Computed values

| Formula | Space group | Case | Functional | Mean transverse strain ε_trans [%] |
|---|---|---|---|---|
| ordered ZrGe0.5Si0.5O4 | I-4 | -3.6% [001] uniaxial strain | DFT-PBEsol | 0.934 |
| TiSnSe4 | P3m1 | +2.25% [0001] uniaxial strain | PBE+D3(BJ) | -0.233 |
| TiSi5C6 | P3m1 | +0.5% [11-20] uniaxial strain | DFT-PBEsol | -0.091 |
| ordered Sn0.25Si0.75 | P3m1 | -1.6% [11-20] uniaxial strain | DFT (LDA) | 0.349 |
| CdSnSb2 | R3m | +1.5% [1-100] uniaxial strain | DFT-PBEsol | -0.570 |
| α-quartz SiO2 | P3221 | +2.4% uniaxial strain along [0001] | DFT-PBEsol | -0.068 |
| Mn2Fe3PdNi4 | P4mm | +0.5% uniaxial strain along [110] | DFT-PBE | -0.172 |
| IrAl3 | R-3m | -1.6% uniaxial strain along [1-100] | DFT-r2SCAN | 0.334 |
| PbZnSSe | P3m1 | -1.5% [0001] uniaxial strain | rev-vdW-DF2 | 0.044 |
| Ba3Si6N2O12 | P-3 | +1% uniaxial strain along [1-100] | DFT-r2SCAN | -0.262 |
| Cr3Fe3Sn2 | P-6m2 | -1% uniaxial strain along [0001] | DFT-PBE | 0.291 |
| SrPbTi2O6 | I-42m | +3% [001] uniaxial strain | DFT-PBE | -0.905 |
| Ti5AlI2 | I4/mmm | -1% [001] uniaxial strain | PBE+D3(BJ) | 0.151 |
| ordered MoS1.5Se0.5 | P3m1 | -3% [1-100] uniaxial strain | PBE+D3(BJ) | 0.568 |
| Ag5Pb2O6 | P-31m | -3.6% [0001] uniaxial strain | DFT-PBE | 1.485 |
| PbGe7 | P3m1 | -1% uniaxial strain along [0001] | DFT-PBE | 0.193 |
| NaAg4Sb2 | R-3m | +3% [1-100] uniaxial strain | DFT-PBEsol | -1.280 |
| BaYbPBr | R3m | -3.6% uniaxial strain along [0001] | DFT-PBE | 0.932 |
| Ba2BiTaO6 | I4/m | -1.2% uniaxial strain along [001] | DFT (LDA) | 0.366 |
| TiSnNbS6 | P3m1 | +1% [11-20] uniaxial strain | PBE+D3(BJ) | -0.211 |
| ScTaPd6 | P4/mmm | -1.5% [110] uniaxial strain | DFT-PBEsol | 0.421 |
| Sr3ZrTi2O9 | P-3m1 | +1.5% [0001] uniaxial strain | DFT (LDA) | -0.413 |
| wurtzite gallium(III) arsenide | P63mc | +3.6% [0001] uniaxial strain | DFT-PBEsol | -0.517 |
| ScTe | P63/mmc | +1% uniaxial strain along [0001] | DFT-r2SCAN | -0.397 |
| GaAl2As3 | I-4m2 | +2% [001] uniaxial strain | DFT-PBEsol | -0.635 |
| ordered In0.5Ga0.5P0.75As0.25 | R3m | +1% [0001] uniaxial strain | DFT-r2SCAN | -0.212 |
| MgLa2O4 | I4/mmm | +1.6% [110] uniaxial strain | DFT-PBE | -0.388 |
| FeZnTe2 | P-4m2 | +1.2% [110] uniaxial strain | rev-vdW-DF2 | -0.390 |
| ordered Cd0.5Hg0.5S0.5Se0.5 | P3m1 | +1.6% [0001] uniaxial strain | DFT-PBEsol | -0.501 |
| NbFeCo3Cu3 | P-4m2 | -2.4% [001] uniaxial strain | DFT-PBEsol | 0.944 |
| ordered W0.5Mo0.5Se1.25Te0.75 | P3m1 | -2% [11-20] uniaxial strain | rev-vdW-DF2 | 0.376 |
| Mg2Al5 | I4/mmm | -2.4% uniaxial strain along [110] | DFT-PBEsol | 0.635 |